Formula; Symmetry; Theory; Result
rhombohedral CaPdF6 (calcium palladium fluoride); R-3, rhombohedral; r²SCAN; "Pd 4d orbital occupancy per atom 7.5; occupied Pd 4d band centre relative to the VBM -3.24 eV; F 2p orbital occupancy per atom 5.6; occupied F 2p band centre relative to the VBM -2.48 eV"
orthorhombic Ca3CrN3 (calcium chromium nitride); Cmcm, orthorhombic; r²SCAN; "a-axis hole mass m_h,a 3.3 m₀; hole effective mass along the c axis 3.9 m₀; b-axis hole mass m_h,b 40 m₀"
triclinic C15H13Br4NO4; P-1, triclinic; r2SCAN+rVV10; "DOS effective mass m_d* of the conduction band 11 m₀; N_C (300 K) 9.6e+20 cm^-3; energy separation to the next conduction band 0.02 eV; hole eff. mass 11 m₀; DOS effective mass m*_DOS (holes) 7.6 m₀; effective density of states in the valence band at 300 K 5.3e+20 cm^-3"
hexagonal Zr3Ir2Zn3 intermetallic; P-62m, hexagonal; r²SCAN; "mean atoms-in-molecules (AIM) basin volume for Zr 14.1 Å^3; mean atoms-in-molecules (AIM) basin volume for Ir 23.7 Å^3; mean atoms-in-molecules (AIM) basin volume for Zn 18.6 Å^3"